Q: What does r2SCAN+SOC give for ZnCd2HgSe4 (Cm)?
A: The formation energy is -0.64 eV/atom.

Q: What does r²SCAN give for Sn2Pb3S2Te3 (Cm) (remark: doubtful)?
A: The hole mass (harmonic mean over directions) is 0.142 m_e.

Q: What does BLYP give for MgTiIrZn (F-43m) (remark: without LO-TO splitting)?
A: The highest zone-center phonon frequency is 292 cm-1.

Q: What does PET-OMAD-S+D3(BJ) (machine-learned potential) give for KLiBeTe2 (P3m1)?
A: The elastic constant C44 is 21.25 GPa, the Poisson's ratio (Hill average) is 0.266, the longitudinal speed of sound in a polycrystal is 3.725 km/s, the transverse speed of sound in a polycrystal is 2.104 km/s and the elastic Debye temperature is 239.3 K.